Calculated properties

Calculations on rhombohedral BaIn2SnO6 in R-3 with r²SCAN (remark: doubtful) yield a harmonic mean of the directional hole effective masses of 2.558 m₀.
With GGA-PBEsol, we obtain for monoclinic GeSi4C5 in Cm a harmonic mean of the directional hole effective masses of 0.469 m₀.
Calculations on K2NiF4-type dicalcium germanate in I4/mmm (+1.5% equibiaxial strain in (001)) with r²SCAN yield a harmonic mean of the directional hole effective masses of 1.288 m₀, an E(ε) − E(0) of 3.816 meV per atom and an average in-plane stress (tensile positive) of 3.751 GPa.
With r2SCAN+D3(BJ), we obtain for tetragonal CH4P2O in P-421m (under an applied pressure of 3 GPa) a harmonic mean of the directional hole effective masses of 1.035 m₀.
Calculations on demicheleite-(Br) (bismuth thiobromide) (+2.4% equibiaxial strain in (010)) with rev-vdW-DF2 (remark: doubtful) yield a harmonic mean of the directional hole effective masses of 1.109 m₀.
Calculations on rhombohedral Al7PAs6 in R3m (+2% equibiaxial strain in (0001)) with GGA-PBEsol yield a harmonic mean of the directional hole effective masses of 0.244 m₀, an E(ε) − E(0) of 8.696 meV per atom and an average in-plane stress (tensile positive) of 3.045 GPa.
Calculations on Ga4AlP2As3 in Imm2 (-2.4% biaxial strain in the (010) plane) with GGA-PBEsol yield a harmonic mean of the directional hole effective masses of 0.178 m₀, a 50th-percentile optical transition energy of 4.254 eV, an E(ε) − E(0) of 13.37 meV per atom and an average in-plane stress (tensile positive) of -4.082 GPa.
Calculations on rhombohedral La2NiZnO6 in R-3 with GGA-PBEsol (remark: doubtful) yield a harmonic mean of the directional hole effective masses of 3.196 m₀.
Calculations on SrTaF7 in P21/m with LDA yield a harmonic mean of the directional hole effective masses of 3.836 m₀.
With GGA-PBEsol, we obtain for orthorhombic Cs3SbO4 in Imm2 (remark: doubtful) a harmonic mean of the directional hole effective masses of 3.554 m₀.
Calculations on BeCd3SeTe3 in Amm2 with GGA-PBEsol yield a harmonic mean of the directional hole effective masses of 0.195 m₀.
Calculations on tetragonal YIn2AlN4 in P4/mmm with SCAN yield a harmonic mean of the directional hole effective masses of 0.451 m₀.
With GGA-PBEsol, we obtain for MnS in R-3m a harmonic mean of the directional hole effective masses of 0.221 m₀ and a maximum spin magnetic moment on a single atom of 4.038 μ_B. In experiments on MnS (α, Fm-3m), the ordered moment is 5 μB (for Mn, 4.2 K).
Calculations on Pb3CdS4 in Amm2 with rev-vdW-DF2 yield a harmonic mean of the directional hole effective masses of 0.239 m₀.
Calculations on triclinic C6H6N2O2S in P-1 with rVV10 (remark: doubtful) yield a harmonic mean of the directional hole effective masses of 6.113 m₀.
Calculations on monoclinic Mg2CdI6 in C2/m with rev-vdW-DF2 (remark: doubtful) yield a harmonic mean of the directional hole effective masses of 0.746 m₀.